Calculated properties

1. amorphous HfO2 with 6.7 OH per nm², reaction Hf(NMe2)4 → HfC8H24N4(H)* (in which the surface's O-H bond parts, with what it took from the surface in brackets; Hf(NMe2)4 = tetrakis(dimethylamido)hafnium) at a full inhibitor layer of phenylphosphonic acid (bound by PhPO3H2 + OH* → PC6H5O3* + H* + H2O; 3.3 per nm²), less one molecule per cell,, 1.19 nm² cell, gas at 10 Pa: transition-state theory on optB88-vdW//r2SCAN+rVV10 (remark: not checked against measurements; from a constrained structure, not a true saddle; one patch of a glass that a learned potential made; the product can fall back, so it assumes a further step that takes 1 s; the top may be a constrained point on the way into the layer; with estimated vibrations) lg(r_net / s⁻¹) per site, competing pathways excluded, T = 150 °C -5.6, lg(r_net / s⁻¹) per site, competing pathways excluded, T = 250 °C -8.5, lg(r_net / s⁻¹) per site, competing pathways excluded, T = 350 °C -10.4
2. clean W(110), reaction C6H5* + H2O → C6H6 + OH* at a full inhibitor layer of C6H6 (bound by C6H6 → C6H5* + ½ H2; 2.7 per nm²), 1.48 nm² cell, gas at 10 Pa: transition-state theory on rev-vdW-DF2//r2SCAN+rVV10 (remark: r2SCAN+rVV10 missed its lab check on layers' densities and losses; includes a rearrangement of the surface; the loss may only thin the layer) lg(r_net / s⁻¹) per site, competing pathways excluded, T = 150 °C -0.1, lg(r_net / s⁻¹) per site, competing pathways excluded, T = 250 °C 1.0, lg(r_net / s⁻¹) per site, competing pathways excluded, T = 350 °C 1.5, lg(r_net / s⁻¹) per site, competing pathways excluded, T = 450 °C 1.8
3. amorphous SiO2 with 4.1 OH per nm², reaction [C7H5O2]* + Ru(tmm)(CO)3 → [C7H5O2]Ru(tmm)(CO)2* + CO (Ru(tmm)(CO)3 = tricarbonyl(trimethylenemethane)ruthenium) at a full inhibitor layer of benzoic acid (bound by PhCOOH + OH* → C7H5O2* + H2O; 3.4 per nm²), less one molecule per cell,, 1.45 nm² cell, gas at 10 Pa: transition-state theory on r2SCAN+rVV10 (remark: not checked against measurements; an unconfirmed saddle; one patch of a glass that a learned potential made; the slab has a lower form; with estimated vibrations) lg(r_net / s⁻¹) per site, competing pathways excluded, T = 150 °C -12.1, lg(r_net / s⁻¹) per site, competing pathways excluded, T = 250 °C -9.7, lg(r_net / s⁻¹) per site, competing pathways excluded, T = 350 °C -8.1
4. clean TiN(100), reaction CCTBA → Co2(CO)6* + C6H10* (CCTBA = dicobalt hexacarbonyl tert-butylacetylene) at a full inhibitor layer of butanethiol (bound by BuSH → C4H9S* + ½ H2; 5.6 per nm²), less one molecule per cell,, 1.78 nm² cell, gas at 10 Pa: transition-state theory on rev-vdW-DF2//r2SCAN+rVV10 (remark: not checked against measurements; a surface atom is drawn up, over an unknown barrier; from a constrained structure, not a true saddle; its electronic state is in doubt; the final products' energy is unknown; the inhibitors move aside, over an unknown barrier; the reference layer relaxed to a lower form; with estimated vibrations) lg(r_net / s⁻¹) per site, competing pathways excluded, T = 150 °C -80.3, lg(r_net / s⁻¹) per site, competing pathways excluded, T = 250 °C -65.4, lg(r_net / s⁻¹) per site, competing pathways excluded, T = 350 °C -55.2